First-principles data

PET-OMat-S (machine-learned potential) predicts that tetragonal Cs2InScBrCl5 (space group No. 107) (remark: without LO-TO splitting) has a maximum zone-center phonon frequency (no LO-TO splitting) of 267 cm⁻¹.
GW (G₀W₀@PBE) predicts that AlB2N3 (space group Fmm2) (at 1 GPa) has a theoretical Eg^dir of 5.045 eV.
PBE+U predicts that Eu3Ir4Ge4 (space group I-43m) has a volume per atom of 21.1 Å3/atom.
DFT-PBEsol gives Cd2SeTe (space group Cm) an effective mass of electrons of 0.05 m0.